Formula & Symmetry & Case & Theory & Remark & Result & expt. \\
\hline
CsKAgInBr$_{6}$ & No. 216 & - & HSE06 & doubtful: it includes the strain energy of another functional's geometry & energy of mixing from Cs2AgInBr6 and K2AgInBr6 in the Fm-3m structure 0.779 meV/atom & - \\
ordered Zr$_{0.5}$Ti$_{0.5}$O$_{2}$(100) surface & No. 51 & 5.8 Å film & r2SCAN & - & ionization energy 6.7 eV & - \\
ordered Zr$_{0.5}$Ti$_{0.5}$NI & No. 25 & - & PBE+D3(BJ) & - & formation energy -1.5 eV/atom & - \\
ordered In$_{0.25}$Ga$_{0.75}$P$_{0.5}$As$_{0.5}$(010) surface & No. 8 & 8.0 Å film & revPBE+D3(BJ) & - & computed band gap 1.2 eV & - \\
TaMnFe$_{4}$ & No. 186 & - & PBEsol & - & lattice constant a 4.657 Å; lattice constant c 7.568 Å & - \\
Sr$_{2}$CuO$_{2}$Br$_{2}$(100) surface & No. 139 & 4.0 Å film & PBE & - & surface energy 0.6 J/m2 & - \\
Li & No. 229 & neutral v$_\text{Li}$ center, 54-atom cell, from the pure elements & r2SCAN & doubtful: it includes the strain energy of another functional's geometry & formation energy 0.6 eV & Li (Im-3m): vacancy formation energy 0.48 eV (high end of differing experimental values) \\
NbMo$_{3}$S$_{8}$ & No. 25 & In$_\text{Mo}$ center (site 1 of 3), 1 in 6 & PBE+D3(BJ) & - & density of states within about 0.4 eV of the Fermi level 0.491 states/eV per atom & - \\
LiPtIn$_{2}$ & No. 225 & neutral Pt$_\text{In}$ center, 32-atom cell & PBE & - & mean outward shift of the defect site's first shell of neighbours -0.043 Å; largest shift of a host atom 0.171 Å & - \\
4H-ZnS(10$\bar{1}$0) surface & No. 186 & 13.3 Å film & HSEsol & - & computed smallest direct gap 2.872 eV & bulk ZnS (4H, P63mc): band gap 3.85 eV \\
ZrSnS$_{4}$ & No. 10 & sheet, 3 layers & r2SCAN+D3(BJ) & - & cleavage energy 0.3 J/m2 & - \\
Ta$_{2}$WC$_{3}$ & No. 11 & - & PBEsol & - & density of states within about 0.4 eV of the Fermi level 0.383 states/eV per atom & - \\
YTaGa$_{2}$As$_{2}$ & No. 22 & - & PBE & - & volume 19 Å³/atom & - \\
2H-WTe$_{2}$ & - & sheet, 2 layers & LDA & - & ionization energy 4.8 eV & - \\
CrVO4-type InPO$_{4}$ & - & - & PBEsol & - & mean electronic relative permittivity 3.251; long-wavelength refractive index (mean over directions) 1.803 & refractive index 1.618 (orthorhombic, middle principal value) \\
alpha-quartz-type BeF$_{2}$(0001) surface & - & 8.8 Å film & HSE06@PBE & - & computed smallest direct gap 9.454 eV & - \\